First-principles data

| Formula | System | Theory | Remark | Transition level above valence band of Si (+1/0) [eV] | Transition level above valence band of Si (0/-1) [eV] |
|---|---|---|---|---|---|
| silicon vacancy close to the Si(110)/SiO2 interface | Si side of interface 1, 1.0 Å in, 1×O + 3×Si bonding | HISS | one site in one model; includes a wider rearrangement of the stack; the same calculation in HSE06 missed its lab check | 0.39 | 1.30 |